Simulation summary

Crystal & Case & Functional & Remark & Net s spin on the atom (in its PAW sphere) [electrons] & Net p spin on the atom (in its PAW sphere) [electrons] & Net d spin on the atom (in its PAW sphere) [electrons] \\
\hline
melt-quenched amorphous InGaZnO4 (quench rate 3 K/ps) & In atom (neighbours O at 2.12, 2.13, 2.13, 2.16 and 2.23 Å; nearest metal Ga at 3.11 Å; 5.22 Å from the defect) at an O vacancy (charge +1; the missing O was bonded to 1 In, 1 Ga and 1 Zn; nearest metals In at 2.0 Å, Zn at 2.0 Å, Ga at 2.6 Å, Ga at 3.2 Å and In at 3.8 Å) & r²SCAN & a learned potential made the glass; it may ionize in a larger cell; this form is never the stable one in HSE06 & 0.003 & 0.001 & 0.000 \\